First-principles data

With PET-OMat-S (machine-learned potential), we obtain for AlGa2N3 (Cc) a cell volume per atom of 11.4 A^3/atom. With DFT (r2SCAN), we obtain for WMo3 (P2/m) (+2.4% strain along the [001] axis, no transverse cell relaxation) an average nearest-neighbour interatomic distance of 2.737 Å, a d_min(W–first shell) of 2.737 Å and a longest W bond length in the first coordination shell of 2.784 Å.